DFT results

formula & system & method & remark & reaction energy without zero-point or thermal corrections [eV] & free energy change of the reaction at 200 °C, 1 bar of each gas [eV] & free energy change of the reaction at 300 °C, 1 bar of each gas [eV] & free energy change of the reaction at 400 °C, 1 bar of each gas [eV] \\
\hline
reaction Ni(tmeda)Cl2(g) + 1/5 (CH3)3CNH2(g) → Ni(s) + 4/5 tmeda(g) + 7/10 C2H4(g) + 3/5 HCN(g) + 2 HCl(g) & tmeda: tetramethylethylenediamine & r²SCAN+rVV10//rev-vdW-DF2 & this method missed its lab check, putting depositions too far uphill & 3.51 & 0.87 & 0.41 & -0.06 \\
reaction Ni(dmap)2(g) + 9/2 AlH3(N(CH3)3)(g) → NiAl3(s) + 3/2 AlH2(dmap)(g) + 1/2 Hdmap(g) + 9/2 N(CH3)3(g) + 5 H2(g) & Hdmap: 1-dimethylamino-2-propanol, dmap: 1-dimethylamino-2-propoxide & r²SCAN+rVV10//rev-vdW-DF2 & this method missed its lab check, putting depositions too far uphill & -3.32 & -7.25 & -8.02 & -8.79 \\
reaction Ti(N(CH3)2)3Cp(g) + 4 SiH2I2(g) → TiSi2(s) + CpH(g) + 2 SiI4(g) + 3 CH3NCH2(g) + 5 H2(g) & - & RPBE//rev-vdW-DF2 & this method missed its lab check, putting depositions too far uphill & 3.33 & -0.79 & -1.53 & -2.26 \\
reaction W(C6H6)2(g) + 12 O3(g) → W(s) + C6H6(g) + 6 CO2(g) + 3 H2(g) + 12 O2(g) & - & optB88-vdW//rev-vdW-DF2 & this method missed its lab check, putting depositions too far uphill & -42.64 & -48.90 & -50.15 & -51.38 \\
reaction MoOCl4(g) + 3 SiH3CH3(g) → MoSi2(s) + SiCl4(g) + CO(g) + 6 H2(g) + 2 CH3(g) & - & r²SCAN+rVV10//rev-vdW-DF2 & this method missed its lab check, putting depositions too far uphill & 2.51 & -1.45 & -2.13 & -2.82 \\
overall reaction TaBr$_{5}$(g) + 5/3 (CH$_{3}$)$_{3}$CNH$_{2}$(g) -> TaN(s) + 5/3 CH$_{3}$C(CH$_{2}$)CH$_{3}$(g) + 1/3 N$_{2}$(g) + 5 HBr(g) & - & r²SCAN+rVV10//rev-vdW-DF2 & this method missed its lab check, putting depositions too far uphill & 4.24 & 0.66 & 0.07 & -0.53 \\
deposition of ZrSi$_{2}$(s) from 3 ZrI$_{4}$(g), 2 SiCl$_{4}$(g) and 6 H$_{2}$(g) with release of 2 ZrCl$_{4}$(g) and 12 HI(g) & - & optB88-vdW//rev-vdW-DF2 & this method missed its lab check, putting depositions too far uphill & 8.83 & 6.17 & 5.69 & 5.21 \\
the reaction Rh(C2H4)2Cp(g) + 49/6 O3(g) → Rh(s) + 9 CO2(g) + 13/2 H2O(g) & - & RPBE//rev-vdW-DF2 & this method missed its lab check, putting depositions too far uphill & -63.11 & -66.82 & -67.68 & -68.52 \\
the reaction Ir(EtCp)(cod)(g) + 26/5 N2H4(g) → Ir(s) + 52/5 HCN(g) + 13/2 H2(g) + 23/5 CH4(g) & cod: 1,5-cyclooctadiene & RPBE//rev-vdW-DF2 & this method missed its lab check, putting depositions too far uphill & 5.14 & -8.41 & -10.69 & -12.99 \\
reaction MoO2Cl2(g) + 4 NH3(g) → MoN(s) + 3 H2(g) + 3/2 N2(g) + 2 HCl(g) + 2 H2O(g) & - & RPBE//rev-vdW-DF2 & this method missed its lab check, putting depositions too far uphill & 3.52 & 0.76 & 0.37 & -0.04 \\
the reaction Ti(CH3)2Cp2(g) + NH3(g) → TiN(s) + 2 CpH(g) + CH3(g) + CH4(g) & - & optB88-vdW//rev-vdW-DF2 & this method missed its lab check, putting depositions too far uphill & -0.01 & -1.68 & -1.97 & -2.26 \\
reaction Ti(N(CH3)2)4(g) + 3 AlH3(N(CH3)3)(g) → Al3Ti(s) + 3 N(CH3)3(g) + 4 CH3NCH2(g) + 13/2 H2(g) & - & r²SCAN+rVV10//rev-vdW-DF2 & this method missed its lab check, putting depositions too far uphill & 5.62 & -1.08 & -2.29 & -3.52 \\
the reaction Al(CH3CH(CH2)CH3)3(g) + Ru(tmm)(CO)3(g) → RuAl(s) + 3 CH3C(CH2)CH3(g) + 4/3 CH3CCH(g) + 3 CO(g) + 11/6 H2(g) & tmm: trimethylenemethane & optB88-vdW//rev-vdW-DF2 & this method missed its lab check, putting depositions too far uphill & 5.24 & -0.64 & -1.71 & -2.78 \\
reaction Mo(CH2CHCHCH2)3(g) + 2 (CH3)3CNH2(g) → Mo(s) + 2 CH3C(CH2)CH3(g) + 4 CH3CHCH2(g) + N2(g) & - & optB88-vdW//rev-vdW-DF2 & this method missed its lab check, putting depositions too far uphill & 0.30 & -3.71 & -4.47 & -5.22 \\
the reaction Ti(C6H6)2(g) + 2 SiHCl3(g) → TiSi(s) + 2 C6H6(g) + SiCl4(g) + 2 HCl(g) & - & RPBE//rev-vdW-DF2 & this method missed its lab check, putting depositions too far uphill & -0.40 & -1.56 & -1.80 & -2.03 \\
net reaction CoH(PF$_{3}$)$_{4}$ (gas) + 4 N$_{2}$O (gas) ⟶ Co (solid) + 4 POF$_{3}$ (gas) + 1/2 H$_{2}$ (gas) + 4 N$_{2}$ (gas) & - & rev-vdW-DF2 & this method missed its lab check, putting depositions too far uphill & -10.09 & -12.68 & -13.16 & -13.64 \\
reaction Hf(N(CH3)2)3Cp(g) + 2 SiH3Cl(g) → HfSi(s) + SiCl2(g) + 4 C2H4(g) + 3 HCN(g) + 5 H2(g) & - & r²SCAN+rVV10//rev-vdW-DF2 & this method missed its lab check, putting depositions too far uphill & 10.57 & 2.70 & 1.28 & -0.14 \\
reaction Zr(N(CH3)2)3Cp(g) + 13/2 Al(CH3)3(g) → ZrAl3(s) + 7/2 Al(CH3)2Cp(g) + 3 CH3NCH2(g) + 14 H2(g) & - & rev-vdW-DF2 & this method missed its lab check, putting depositions too far uphill & 9.79 & 1.33 & 0.05 & -1.26 \\
reaction Ru(hfac)2(CO)2(g) + 5/2 CH3OH(g) + 6 O2(g) → Ru(s) + 6 CO2(g) + 17/2 CO(g) + 12 HF(g) & hfac: hexafluoroacetylacetonate & RPBE//rev-vdW-DF2 & this method missed its lab check, putting depositions too far uphill & -23.06 & -36.22 & -38.75 & -41.28 \\
reaction 2 Ni(acac)2(g) + 7 Al(CH3)3(g) → Ni2Al3(s) + 4 Al(acac)(CH3)2(g) + 13/4 C2H4(g) + 13/2 CH4(g) & acac: acetylacetonate & optB88-vdW//rev-vdW-DF2 & this method missed its lab check, putting depositions too far uphill & -12.80 & -14.11 & -14.41 & -14.69 \\
the reaction 1/2 [Cu(Me-amd)]2(g) + 1/2 chd(g) → Cu(s) + HMe-amd(g) + 1/2 C6H6(g) & HMe-amd: N,N'-dimethylacetamidine, Me-amd: N,N'-dimethylacetamidinate, chd: 1,3-cyclohexadiene & r²SCAN+rVV10//rev-vdW-DF2 & this method missed its lab check, putting depositions too far uphill & -0.94 & -1.37 & -1.46 & -1.55 \\
reaction Pt(acac)2(g) + 3 HCHO(g) → Pt(s) + 3 C2H4(g) + 7 CO(g) + 4 H2(g) & acac: acetylacetonate & RPBE//rev-vdW-DF2 & this method missed its lab check, putting depositions too far uphill & 5.44 & -2.80 & -4.26 & -5.71 \\